Compound  Case  Theory  Remark  Nuclear quadrupole coupling constant C_Q of ¹⁷O [MHz]
melt-quenched amorphous InGaZnO4 (quench rate 3 K/ps)  O atom (bonded to 2 Ga and 1 Zn; 3.04 Å from the defect) at interstitial H (charge +1; as a hydroxyl; nearest metals Ga at 2.3 Å, Ga at 2.4 Å, In at 2.6 Å, Ga at 3.0 Å and Ga at 3.0 Å)  LAK on r2SCAN geometries  such values missed their lab check; a learned potential made the glass  4.97